NaBCl4 in I-42m was studied in r²SCAN, where its energy separation between the two highest valence bands equals 0.33 eV. Within r2SCAN+rVV10, Cs₂GeOSeS in C2/m is found to have an energy separation between the two highest valence bands of 0.06 eV. alumina in C2/c was studied in r²SCAN, where its energy separation between the two highest valence bands equals 0.00 eV. Within r²SCAN, Ho₃CuSnS₇ in P6₃ is found to have an energy separation between the two highest valence bands of 0.00 eV. Within r2SCAN+rVV10, Rb5HCl4 in Immm is found to have an energy separation between the two highest valence bands of 2.26 eV. Ac₂CdZrO₆ in P2₁/c was studied in r²SCAN, where its energy separation between the two highest valence bands equals 0.00 eV. Within r2SCAN+rVV10, C₂₀H₂₀S₂ in P-1 is found to have an energy separation between the two highest valence bands of 0.45 eV. RbK₂MgCl₅ in Immm was studied in r2SCAN+rVV10, where its energy separation between the two highest valence bands equals 0.09 eV. Within r²SCAN, RbGaMo₂O₈ in P-3m1 is found to have an energy separation between the two highest valence bands of 0.03 eV. CsTa(PO4)2 in C2/m was studied in r²SCAN, where its energy separation between the two highest valence bands equals 0.06 eV. Within r2SCAN+rVV10, C₉H₇I₂Mo in P-1 is found to have an energy separation between the two highest valence bands of 0.54 eV. Within r2SCAN+rVV10, Rb₃VTe₃Se in R3m is found to have an energy separation between the two highest valence bands of 0.23 eV.